Calculated properties

r²SCAN run on half-Heusler NbCoSb, +0.8% (001) biaxial strain finished: mean Fermi speed = 2.184 10⁵ m/s, total energy per atom referenced to zero strain = 2.026 meV atom⁻¹, average in-plane normal stress (+ tensile, − compressive) = 2.404 GPa
PBE run on BaPtAl [P-6m2] (remark: doubtful) finished: mean Fermi speed = 3.709 10⁵ m/s
PBE run on Heusler Co2MnSi [No. 225] finished: mean Fermi speed = 5.290 10⁵ m/s, largest local spin magnetic moment μ_spin = 2.855 μ_B; vs measured: ordered moment 3.57 μB (Heusler, for Mn)
PBE run on PtBi [No. 221] (remark: doubtful) finished: mean Fermi speed = 9.928 10⁵ m/s